DFT results

compound	symmetry	functional	result	experiment
BaO₃Pd	C2/m	r²SCAN	Pd–O nearest-neighbor distance 2.01 Å; Ba–O nearest-neighbor distance 2.76 Å	-
CuKO₉P₃	P1	r²SCAN+U	net spin moment 0.07 Bohr magnetons per atom	-
Ga₄La₂Pd₃Sc	P4̄m2	r²SCAN	bulk resistivity times mean free path along the axis where the product is largest 60.0 ×10⁻¹⁶ Ω m²	-
LaNi₁₀Sr	Pmmm	r²SCAN+SOC	anisotropy constant K 0.47 MJ/m³; magnetic anisotropy ΔE 0.049 meV per magnetic atom; anisotropy field 4.0 T; hardness parameter κ 2.64; theoretical maximum energy product 17 kJ/m³; spin magnetization 0.29 T	-
AuBa₃Pd₃	C2/m	r²SCAN	5d-projected local density of states at the Fermi level per eV per barium atom 0.29; 4d-projected local density of states at the Fermi level per eV per palladium atom 0.11; 5d-projected local density of states at the Fermi level per eV per gold atom 0.064	-
Co₃Hf₈Pd	C222	r²SCAN	5d-projected local density of states at the Fermi level per eV per hafnium atom 0.62; 3d-projected local density of states at the Fermi level per eV per cobalt atom 0.42; 4d-projected local density of states at the Fermi level per eV per palladium atom 0.15	-
orthorhombic GeS₂	Fdd2	r²SCAN+rVV10 shifted to the HSE06 gap	static refractive index n(0) 2.26; optical dielectric constant 5.11; n(589 nm) 2.36; birefringence Δn at long wavelengths 0.052; optical anisotropy Δn (589 nm) 0.064; Abbe number (νd) 17	refractive index 2.3 (orthorhombic, single crystal, greatest principal value, yellow light)
Cl₆HgLaRb	P3̄1c	r²SCAN+rVV10	Vzz(Rb) -0.025 ×10²¹ V/m²; EFG asymmetry parameter η at the Rb site 0.00; magnitude of the Rb quadrupole coupling constant 0.082 MHz; highest pure quadrupole resonance frequency of rubidium 0.041 MHz; Vzz(La) 1.17 ×10²¹ V/m²; EFG asymmetry parameter η at the La site 0.00	-
Tl2TiCl4F2	C2/m	r²SCAN+rVV10 shifted to the HSE06 gap	refractive index (589 nm, 43° from c) 2.01; b-axis refractive index at 589 nm 2.23; refractive index at 589 nm in a direction 33° from the a axis 2.32	-
ScZrCu4Ga2	P-6m2	r²SCAN	Fermi-level density of states 0.35 per eV per atom	-
CuO₉Sb₂Sr₃	C2/m	r²SCAN	conduction-band effective mass 1.10 m0	-
CsF₅Hg	Imma	r²SCAN	mass per unit volume 4.91 g/cm^3	-